First-principles data

* rhombohedral LaAlO3 (R-3c), Fe on Al's site, net spin 4 μB at charge +1 and 5 μB at charge 0: r²SCAN (remark: this method missed its lab check) transition level ε(+/0) measured from the VBM 0.91 eV, donor ionization energy (+/0) 3.48 eV
* hydrogen-passivated Si(100)-2×1 surface with one H bonded to each dimer Si atom, reaction Si-H* + Ta(OEt)5 → Si-Ta(OEt)4* + EtOH (ligand exchange on a hydrogen-ended surface), periodic cell with a 1.18 nm² cross section: r²SCAN+rVV10 (remark: its k-points omit Γ, so the gap may be too wide) vacuum-aligned highest occupied eigenvalue of the initial slab -5.25 eV, lowest unoccupied orbital energy of the unreacted slab on the vacuum scale -3.56 eV, highest occupied level of the slab relative to the vacuum level after the reaction and removal of any gaseous product -4.68 eV, vacuum-referenced LUMO level of the slab after the step and desorption of any gaseous product -2.99 eV